Calculated properties

Crystal  System  Functional  Remark  Result
a Ga vacancy with added 2 H near the interface of amorphous SiO2 on amorphous InGaZnO4  2.6 Å into the amorphous InGaZnO4 from interface 1  TASK  one site in one model; one charge is only metastable; the glass itself may hold the carrier; includes a wider rearrangement of the stack; an unsure charge correction; the same calculation in HSE06 missed its lab check  +4/+1 trap level above the valence band edge of amorphous InGaZnO₄ -0.35 eV
O vacancy whose neighbors include 2 N in place of 2 O, near the interface of a-Al₂O₃ on a-InGaZnO₄  2.4 Å deep in a-InGaZnO₄, measured from interface 1  HISS  one site in one model; the glass itself may hold the carrier; a nearby site is lower; a lower state of another sort isn't counted; the defect moves or rebonds away from this site; includes a wider rearrangement of the stack; the same calculation in HSE06 missed its lab check  +4/+3 trap level above the valence band edge of amorphous InGaZnO₄ 2.71 eV; +4/0 trap level above the valence band edge of amorphous InGaZnO₄ 2.90 eV; +3/0 trap level above the valence band edge of amorphous InGaZnO₄ 2.97 eV